DFT results

## Lu3CuBS6Cl in P63mc
r2SCANh results
formation energy: -1.7 eV/atom

## sodium strontium ruthenium germanide (NaSrRu4Ge4) in F222
r2SCAN results
net magnetic moment: 0.0 μB/atom

## Li-Pd-Cu compound LiPd2Cu in Fm-3m
r2SCAN results
formation energy: -0.3 eV/atom

## (C2H6O)(Cl2) in P2/c
r2SCAN+D4, harmonic results
lowest optical phonon at Γ (negative if imaginary) by r2SCAN: -28 cm⁻¹
highest phonon at Γ without the LO shift by r2SCAN: 3155 cm⁻¹
lowest phonon among the waves that double the cell (negative if imaginary) by r2SCAN: -38 cm⁻¹
most imaginary phonon (negative, or 0 if there is none) by r2SCAN: -38 cm⁻¹
top of the phonon spectrum by r2SCAN: 3156 cm⁻¹

## LiAlSiO4 in I-4
HSE06 results
theoretical least direct gap: 7.69 eV

## cesium potassium bismuth chloride (Cs2KBiCl6) in P4_2/m
r2SCAN+rVV10 results
volume: 32 Å³/atom

## K2FeIO6 in R3
r2SCAN results
largest atomic moment: 3.91 μB
magnetisation: 0.00 T
lead of parallel spins over the best other order: -11.1 meV per magnetic atom

## Gd-Y-Ni compound GdYNi4 in F-43m
r2SCAN results
net magnetic moment: 1.2 μB/atom

## Ta-W-Al compound TaWAl in P3m1
PBE results
volume: 17 Å³/atom

## HfMo4Si3 in I4/mcm
PBE results
density: 8.78 g/cm³
energy above competing phases: 178 meV/atom
cohesive energy: 6.01 eV/atom
states at Fermi level: 0.73 per eV per atom

## cesium silver fluoride (CsAgF6) in R-3
r2SCAN results
volume: 17 Å³/atom

## Cs2Sn2S5 in C2/c
HSE06 results
theoretical least direct gap: 2.95 eV

## barium nickel iridium oxide (Ba2NiIrO6) in Fm-3m
r2SCAN+U results
volume: 13 Å³/atom

## zirconium rhodium hydride (Zr2RhH2) in I4/mmm
r2SCAN results
net magnetic moment: 0.0 μB/atom

## IrGe in P63/mmc
r2SCAN results
bulk modulus: 207 GPa

## Ca-Cu-Sn compound CaCuSn in P6_3/mmc
PBE results
volume: 23 Å³/atom

## beta-NaFeO2-type MgSiN2
the RPA on formation and cohesion (on PBEsol's orbitals) results
formation energy by the RPA: -1.28 eV per atom
cohesive energy by the RPA: 5.12 eV per atom

## yttrium gold germanide (YAuGe) in P6_3mc
PBEsol results
formation energy: -0.9 eV/atom

## Ti6Co8Ge3Si3 in P3m1
r2SCAN results
theoretical least direct gap: 0.69 eV

## Rb-Au compound RbAu in Pm-3m
HSE06 results
theoretical band gap: 0.2 eV

## chalcopyrite LiAlTe2
PBE results
formation energy: -0.7 eV/atom

## lithium palladium selenide (Li2PdSe2) in Immm
HSE06 results
theoretical least direct gap: 1.45 eV

## Pd-Au-Bi compound PdAu2Bi3 in P6_3mc
r2SCAN results
formation energy: -0.1 eV/atom

## Re3Os4Pd in P-6m2, no spin
r2SCAN results
volume: 14 Å³/atom

## cristobalite-type BPO4 in I-4
an optimally tuned hybrid (PBE-based) results
theoretical excess of the least direct gap over the band gap, by the optimally tuned hybrid: 0.26 eV
tuned share of exact exchange at short range: 37.7 %
spread of the Wannier function that it's tuned on: 1.31 Å²

## nickel selenide (NiSe) in Pca2_1
r2SCAN results
density: 5.85 g/cm³
energy above competing phases: 120 meV/atom
cohesive energy: 3.82 eV/atom
experimental value: NiSe (phase not stated): density = 7.2 g/cm³ (300 K), cohesive energy = 728 kJ/mol (heats of formation)

## Ag2V3PoS6 in P-62m
r2SCAN results
formation energy: -0.8 eV/atom

## V in P6/mmm, spin-unpolarized
PBE results
density: 6.12 g/cm³
cohesive energy: 5.27 eV/atom
states at Fermi level: 1.20 per eV per atom
experimental value: V (bcc, Im-3m): density = 6.09 g/cm³ (293 K), cohesive energy = 5.2 eV per atom (enthalpy of atomization)

## CrSiO3 in Pnma
r2SCAN+U results
largest atomic moment: 3.12 μB
magnetisation: 0.00 T
lead of parallel spins over the best other order: -15 meV per magnetic atom

## BaTh(BO3)2 in R-3c
r2SCAN results
theoretical band gap: 5.1 eV

## titanium aluminum germanide (TiAlGe) in Cmcm, spin-unpolarized
r2SCAN results
formation energy: -0.4 eV/atom

## CoF2 in Pa-3
r2SCAN+U results
formation energy: -2.3 eV/atom
experimental value: CoF2 (P42/mnm): formation enthalpy = -692 kJ/mol (single crystal, 298 K)